First-principles data

Task: estimate the SevenNet-l3i5 (machine-learned potential) result for rhombohedral Cd5SSeTe3 (R3m, No. 160) (R3m order with 21% unlike pairs).
Answer: formation energy from the elements -0.51 eV/atom

Q: What does SCAN give for trigonal RbIrBiO6 (P312, No. 149)?
A: The calculated E_gap is 0.00 eV.